First-principles data

orthorhombic Ag2AuZn2 (No. 71)
functional: r²SCAN
field gradient Vzz (Au): -7.73 ×10²¹ V/m²
field gradient's asymmetry (Au): 0.03
quadrupole coupling size (Au): 102 MHz
highest NQR line (Au): 51.1 MHz

orthorhombic Ni5AuAl6 (No. 65)
functional: r²SCAN
field gradient Vzz (Au): -2.19 ×10²¹ V/m²
field gradient's asymmetry (Au): 0.50
quadrupole coupling size (Au): 29.0 MHz
highest NQR line (Au): 15.1 MHz

rhombohedral CaLa2Pt (No. 160)
functional: r²SCAN
field gradient Vzz (Pt): -6.34 ×10²¹ V/m²
field gradient's asymmetry (Pt): 0.00

monoclinic Pd4PtBi2 (No. 12)
functional: r²SCAN
field gradient Vzz (Pt): -16.2 ×10²¹ V/m²
field gradient's asymmetry (Pt): 0.31